compound; symmetry; system; functional; remark; result
HfZrO4; Pc; Al on Zr's site next to Ta on Hf's site, polar orthorhombic phase, Hf and Zr in alternate (001) planes, charge +1, spin 1/2, about C1 symmetry, nucleus: Zr with 7 O at 2.04 to 2.30 Å, 3.67 Å from the atom with the most spin; DD-PBE0 on HSE06 geometries; "not checked against measurements; a lower, rearranged state exists; the sign means little, as η is near 1"; ⁹¹Zr quadrupole coupling constant CQ -19.2 MHz
monoclinic zirconia; -; calcium-chlorine pair (CaZr–ClO), charge -2, spin 1/2, on the O site with 3 Zr at a mean 2.09 Å, about C1 symmetry, nucleus: Zr with 7 O at 2.07 to 2.29 Å, 3.11 Å from the atom with the most spin; HSE06 hybrid DFT; not checked against measurements; "⁹¹Zr quadrupole coupling constant CQ 11.5 MHz; asymmetry parameter η 0.79"
zirconium silicate; No. 141; lanthanum-vacancy pair (LaZr–VO), charge +2, spin 1/2, about C1 symmetry, nucleus: Zr with 8 O at 2.05 to 2.31 Å, 2.12 Å from the atom with the most spin; DD-PBE0 on HSE06 geometries; the defect's images may have set the spin's place; "⁹¹Zr quadrupole coupling constant CQ -21.9 MHz; net spin within the atom's Voronoi cell -0.014 electrons"